Compound; Symmetry; System; Theory; Remark; Result
F_i in an amorphous-SiO₂ stack bounded by Ru(0001) electrodes, with 1.1 more O atoms per nm²; -; 1.7 Å from the outermost atomic plane of the electrode at interface 1, 10.5×10¹³ cm⁻²; LAK; "one site in one model; not checked against measurements"; E_f(E_F,electrode) relative to molecular F₂ -3.42 eV
single C-for-Si substitution in the terminating Si plane of Mo₃Si(110); -; -; RPBE on rescaled rev-vdW-DF2 geometries; the same calculation in rev-vdW-DF2 missed its lab check on pure metals; "reaction energy for C substitution on the Si site, consuming CH₄(g) and producing 2 H₂(g) and Si(s) 3.42 eV; energy of segregation from the corresponding site 3.2 Å deep to this site (negative if favorable) -1.74 eV"
Ru(0001) surface with a 1/4 ML p(2×2) oxygen adlayer in hcp hollow sites; -; "surface Ru atom (bonded to 9 Ru, and to N of the adsorbate; 1.1 Å below the adsorbate-free surface's top heavy atom) beside intact adsorbed SiH3(NMe2), adsorbate coverage of 0.99 per nm²"; r2SCAN on r2SCAN+rVV10 geometries; at best metastable, as a reacted form is lower; "ground-state partial charge on Ru from Bader analysis 0.11 e; QTAIM charge of Ru in the presence of the core hole, including the hole's charge -0.18 e"
amorphous Al2O3 with 7.2 OH per nm²; -; "reaction triazole* → triazole at a full inhibitor layer of 1,2,4-triazole (bound by triazole + OH* → C2H2N3* + H2O; 2.7 per nm²), 1.11 nm² cell"; r2SCAN+rVV10; "this method missed its lab check on layers' densities and losses; one patch of a glass that a learned potential made; the saddle may be that of another motion; the slab has a lower form"; activation energy barrier 0.80 eV
zinc-blende GaAs; -; point defect Ge_As, q = -1, defect density 1×10²⁰ cm⁻³, without phonon-carrier scattering; r2SCAN + T-matrix and Boltzmann transport; "this method missed its lab check on dopants that give free carriers; the change in the bonds probably reaches beyond the atoms calculated"; "mean phonon-defect scattering rate τ⁻¹ at 0.5 THz from the mass perturbation V_M alone 1.2e-05 ns⁻¹; mean phonon-defect scattering rate τ⁻¹ at 1 THz from the mass perturbation V_M alone 0.00022 ns⁻¹; mean phonon-defect scattering rate τ⁻¹ at 1.5 THz from the mass perturbation V_M alone 0.0016 ns⁻¹; mean phonon-defect scattering rate τ⁻¹ at 2 THz from the mass perturbation V_M alone 0.011 ns⁻¹; mean phonon-defect scattering rate τ⁻¹ at 3 THz from the mass perturbation V_M alone 0.021 ns⁻¹; mean phonon-defect scattering rate τ⁻¹ at 4 THz from the mass perturbation V_M alone 0.0079 ns⁻¹"
a-HfO₂/a-InGaZn₄O₇ stack; -; "O atom (bonded to 3 Zn at 1.92 to 2.22 Å and 1 Hf at 2.17 Å; 3.3 Å from the defect's centre; 1.2 Å into the amorphous InGaZn4O7 from the interface) at an O vacancy with added 2 H (charge +2; 0.1 Å into the amorphous InGaZn4O7 from the interface) in a stack"; r2SCAN ΔSCF on HSE06 geometries; "atoms' shifts narrowly missed their lab check; one small model of the interface; includes a wider rearrangement of the stack"; change in the same atom's O 1s binding energy on introducing the defect 0.33 eV
CuCl2(001); -; reaction Cu* + Cl* + H2(g) → CuH* + HCl(g) at a top Cu atom (originally bonded to 4 Cl), 1.67 nm² cell; r2SCAN+rVV10; "not checked against measurements; a lower magnetic state may exist; a state may be metastable"; reaction energy ΔE for taking up the ligand 1.05 eV
diamond cubic Si; Fd-3m; interstitial Mn, charge 0, spin 3/2, about C3v symmetry, nucleus: Mn with 10 Si at 2.42 to 2.79 Å, part of the defect and with the most spin; r2SCAN on HSE06 geometries; "transition-metal guests' couplings missed their lab check; the orbital term is left out, and may be large"; "isotropic part of the manganese-55 hyperfine interaction -78.8 MHz; uniaxial hyperfine parameter b of manganese-55 (defined by A∥ = a + 2b) 9.33 MHz"
gas-phase dissociative electron attachment e⁻ + ZrCl3(acac) → ZrCl3 + acac⁻; -; acac: acetylacetonato; B2GP-PLYP-D3(BJ)//ωB97X-D3(BJ); not checked against measurements; minimum energy thermochemically required for the reaction at 0 K 2.57 eV
aqueous [PtCl(OH)3(H2O)2]; -; octahedral, singlet; ωB97M-V/SMD//B3LYP-D4 with no outer waters; -; "Pt–Cl Wiberg bond index 0.45; smallest Wiberg bond order among the Pt–OH bonds 0.50; largest Wiberg index between platinum and any coordinated OH⁻ 0.61; Pt–O(water) Wiberg bond order 0.27"
reaction HCl* → Cl* + H* on Si-terminated TiSi(210) (axes b < c < a); -; -; harmonic transition-state theory on RPBE//rev-vdW-DF2; the saddle is mainly another motion than the bond's breaking; "log10 of the forward rate coefficient in s⁻¹ at 200 °C 12.9; log10 of the forward rate coefficient in s⁻¹ at 300 °C 12.9; log10 of the forward rate coefficient in s⁻¹ at 400 °C 12.9; common logarithm of the rate constant of the back reaction in s⁻¹ per site, at 300 °C and unit coverages 3.7; log₁₀ of the surface reaction probability per collision from the gas phase at 300 °C -1.3"
wurtzite ZnO; -; point defect Fe_Zn, lowest-energy configuration for each charge state; HSEsol; not checked against measurements; "lowest eigenvalue of the elastic dipole tensor in charge state +1, with the Fermi level at the VBM (positive for lattice expansion) 1.2 eV; middle of the three eigenvalues of the elastic dipole P, charge state q = +1, Fermi level pinned at the VBM, P > 0 for expansion 2.4 eV; largest elastic dipole eigenvalue at charge +1, Fermi energy at the valence-band maximum (positive if the lattice expands) 2.4 eV"
ferroelectric orthorhombic HfO₂; -; V_O–V_O complex, lowest-energy configuration for each charge state; DD-r2SCAN; not checked against measurements; "lowest eigenvalue of the elastic dipole tensor in charge state -2, with the Fermi level at the VBM (positive for lattice expansion) -10.0 eV; middle of the three eigenvalues of the elastic dipole P, charge state q = -2, Fermi level pinned at the VBM, P > 0 for expansion 4.5 eV; largest elastic dipole eigenvalue at charge -2, Fermi energy at the valence-band maximum (positive if the lattice expands) 6.1 eV"
Co(CO) on Al/Co-terminated CoAl(110); -; -; rev-vdW-DF2; -; "shortest cobalt-cobalt bond from adsorbate to surface 2.18 Å; shortest Co-Al distance (adsorbate Co, surface Al) 2.60 Å; shortest C-Co distance (adsorbate C, surface Co) 1.76 Å; d(Co–C) in the adsorbate 1.96 Å; d(C–O) in the adsorbate 1.19 Å"
gas-phase dissociative ionization e⁻ + InH3(SMe2) → InH2(SMe2)⁺ + H + 2 e⁻; -; -; r2SCAN-D4//ωB97X-D3(BJ); not checked against measurements; minimum energy thermochemically required for the reaction at 0 K 8.66 eV
GaN (wurtzite), Sr content 12.5% and Sn content 12.5% of cation sites; -; 0 GPa, Ga₃₆Sr₆Sn₆N₄₈ quasirandom supercell, single configuration; r2SCAN; "the same calculation in r2SCAN+rVV10 missed its lab check; the gap is narrow, which makes responses unsure"; "ε∞ (E ⊥ c) 6.14; high-frequency dielectric constant parallel to the c axis 6.28"
(3 NH₂ + 1 NH₃) per 4 top Al atoms on AlN(0001); -; reaction N-H* + Hf(MeCp)2Me2 → N-Hf(MeCp)Me2* + MeCpH (Hf(MeCp)2Me2 = dimethylbis(methylcyclopentadienyl)hafnium), surface cell area 1.00 nm², p = 10 Pa; transition-state theory on r2SCAN+rVV10; "this method missed its lab check on sticking probabilities; a higher saddle may lie on the way; a lower path may exist; crowded by its periodic images; the polar slab has an unscreened field; with estimated vibrations"; "log10 of the site-normalized net reaction rate in s⁻¹ at 150 °C, with competing channels neglected -24.6; log10 of the site-normalized net reaction rate in s⁻¹ at 250 °C, with competing channels neglected -20.3; log10 of the site-normalized net reaction rate in s⁻¹ at 350 °C, with competing channels neglected -17.4; log10 of the site-normalized net reaction rate in s⁻¹ at 450 °C, with competing channels neglected -15.2"
isolated chromium adatom on an unsupported 2H-WSe₂ monolayer; -; -; r2SCAN+rVV10; not checked against measurements; binding energy of the free neutral atom to the sheet (positive if bound) 0.89 eV
clean Mo(110); -; "surface Mo atom (bonded to 10 Mo, and to N of the adsorbate; 0.1 Å above the adsorbate-free surface's top heavy atom; one of 2 alike) beside intact adsorbed 1,2,4-triazole, adsorbate coverage of 0.89 per nm²"; r2SCAN ΔSCF on r2SCAN+rVV10 geometries; its lab check passed, but had no case like this; "Mo 3d5/2 binding energy (referenced to the Fermi level, calibrated to one measured line) 227.82 eV; Mo 3d5/2 chemical shift referenced to the substrate's own Mo 3d5/2 line -0.07 eV; Mo 3d5/2 core-level shift excluding final-state screening, relative to the same line of the substrate 0.07 eV; screening component of the substrate-referenced molybdenum 3d5/2 binding-energy shift -0.14 eV"
SiClI3 adsorbed on Si-terminated tetragonal MoSi2(112); -; -; r2SCAN+rVV10//rev-vdW-DF2; "the same calculation in rev-vdW-DF2 missed its lab check on binding energies; an adsorbate has partly split"; "Gibbs adsorption energy within the harmonic approximation at 200 °C and 10 Pa -0.62 eV; Gibbs adsorption energy within the harmonic approximation at 300 °C and 10 Pa -0.37 eV; Gibbs adsorption energy within the harmonic approximation at 400 °C and 10 Pa -0.12 eV"
surface reaction CH₃CH₂OH_ads → CH₃CHOH_ads + H_ads on Rh(111) with 6.0 × 10¹⁴ cm⁻² of preadsorbed Cl; -; in-plane cell area 1.01 nm²; harmonic transition-state theory on optB88-vdW//rev-vdW-DF2; the same calculation in rev-vdW-DF2 missed its lab check on clean surfaces' barriers; "log10 of the forward rate coefficient in s⁻¹ at 200 °C 4.2; log10 of the forward rate coefficient in s⁻¹ at 300 °C 5.5; log10 of the forward rate coefficient in s⁻¹ at 400 °C 6.5; common logarithm of the rate constant of the back reaction in s⁻¹ per site, at 300 °C and unit coverages 8.8"
ferroelectric LiNbO₃; -; point defect B_O; r2SCAN; -; "B–O nearest-neighbour bond length for charge +5 1.48 Å; Δr(B) from the lattice site, q = +5 2.23 Å; B–O nearest-neighbour bond length for charge +3 1.37 Å; Δr(B) from the lattice site, q = +3 1.76 Å; B–O nearest-neighbour bond length for charge +1 1.44 Å; Δr(B) from the lattice site, q = +1 1.55 Å"
SiH(CH3)3 adsorbed on Ni(111); -; -; optB88-vdW//rev-vdW-DF2; the same calculation in rev-vdW-DF2 missed its lab check; "adsorption energy E_ads (negative = bound) -0.53 eV; formation energy w.r.t. CH₄(g) + SiH₄(g) + H₂(g) 0.14 eV"
OH-terminated α-cristobalite SiO₂(101) bearing 4.9 single Si–OH groups per square nanometer; -; "O atom (in C7H9O2Si; bonded to C and Si; accepting an H bond from O) of the adsorbed product of the step O-SiPh(OMe)2* + H2O → O-SiPh(OH)(OMe)* + MeOH (earlier: SiPh(OMe)3 binds at O-H and loses OMe as MeOH), adsorbate coverage of 0.61 per nm²"; r2SCAN on r2SCAN+rVV10 geometries; the product may have lower forms; "ground-state partial charge on O from Bader analysis -1.39 e; QTAIM charge of O in the presence of the core hole, including the hole's charge -0.79 e; adsorbate Bader electron gain in the core-hole state (overstates charge transfer) 0.10"
wurtzite AlN(0001) film sandwiched between N-terminated TiN(111) electrodes under short-circuit conditions; -; monodomain ferroelectric 8 cation layers thick, rocksalt-structured TiN strained to be commensurate with it, sharp interfaces; self-consistent HSE06 on r2SCAN+rVV10 geometries; "the same calculation in HSE06 missed its lab check; an electrode reconstructed; sensitive to the k-mesh; a hybrid is unreliable in the metal"; "n-type Schottky barrier with polarisation pointing away from the interface 2.75 eV; electron injection barrier at the electrode to which the polarization points 3.23 eV; p-type Schottky barrier with polarisation pointing away from the interface 2.93 eV; p-type Schottky barrier with polarisation pointing towards the interface 2.45 eV"
gaseous SiCl2(OtBu); -; name: (tert-butoxo)dichlorosilicon; binary-encounter-Bethe (BEB) theory on Hartree-Fock orbitals with an ωB97M-V threshold; not checked against measurements; "total electron-impact ionization cross section Q_ion(70 eV) 19.9 Å²; total electron-impact ionization cross section Q_ion(100 eV) 19.5 Å²; total electron-impact ionization cross section Q_ion(200 eV) 15.5 Å²; total electron-impact ionization cross section Q_ion(500 eV) 9.08 Å²; total electron-impact ionization cross section Q_ion(1000 eV) 5.49 Å²"
gas-phase dissociative electron attachment e⁻ + GaMe(OtBu) → Ga(OtBu) + CH3⁻; -; -; ωB97M-V//ωB97X-D3(BJ); not checked against measurements; minimum energy thermochemically required for the reaction at 0 K 0.81 eV
layered hexagonal (held flat) AlN with La on 8.33% of the cation sites; -; stress-free, one quasi-random Al44La4N48 cell; PBEsol; not checked against measurements; "lattice constant a 3.380 Å; c-axis lattice constant 4.313 Å"
low-density amorphous InGaZnO₄ (4.75 g/cm³); -; O atom (bonded to 1 In, 1 Ga and 1 Zn at 1.83 to 2.06 Å), defect-free, melt-quenched sample 1; r2SCAN; "such values missed their lab check; a learned potential made the glass"; "¹⁷O quadrupole coupling C_Q (eQV_zz/h) 5.02 MHz; asymmetry parameter η of the electric field gradient tensor 0.06"
gas-phase reaction MoO₂I₂ + CH₃OH → MoO₂(CH₃O)I + HI; -; -; CCSD(T)//ωB97X-D3(BJ); "the same calculation in ωB97M-V missed its lab check on activation energies; its basis overbinds saddles with such heavy atoms, so the barrier is probably too low"; enthalpy of activation at 298 K (singlet pathway, from separated reactants) 41.1 kJ/mol
the aqueous cleavage of the Si-Si bond of Si(OSiH3)(SiH3)(OH)-SiH3 (a cluster model of silicon with oxygen) by HF; -; 3 further explicit waters, etchant at 1 mol/L, associative path; PBE0-D3(BJ)/SMD//B3LYP-D4; "this method missed its lab check; in ωB97M-V/SMD it lies below a neighboring minimum, so is no barrier from that side"; ΔG‡(TS1) relative to separated reactants (Si–F formation + 2 H transfers, 25 °C) 48.0 kJ/mol
amorphous indium gallium zinc oxide with an atomic ratio of In:Ga:Zn = 1:3:2; -; "O atom (bonded to 1 In, 1 Ga and 2 Zn; 2.93 Å from the defect) at an O vacancy holding two H (charge +2; as one H on metal and a hydroxyl; the missing O was bonded to 1 Ga and 3 Zn; nearest metals Ga at 1.7 Å, Zn at 2.1 Å, Zn at 2.2 Å, Zn at 2.7 Å and Ga at 3.0 Å)"; r2SCAN; "such values missed their lab check; a learned potential made the glass; includes a lasting rearrangement of the glass"; "¹⁷O quadrupole coupling C_Q (eQV_zz/h) -2.90 MHz; asymmetry parameter η of the electric field gradient tensor 0.11"